{"compound": "bare WC(0001), ending in W", "system": "ordered monolayer of the phosphonic acid C8H19O3P (R-PO(OH)2 → RPO3H* + ½ H2, R = octyl), 3.42 × 10¹⁴ molecules/cm², 1 per cell", "method": "optB88-vdW on rev-vdW-DF2 geometries", "remark": "not checked against measurements", "average reaction energy per adsorbate (uncoated surface and gas as reference, negative = favourable) [eV]": -3.52}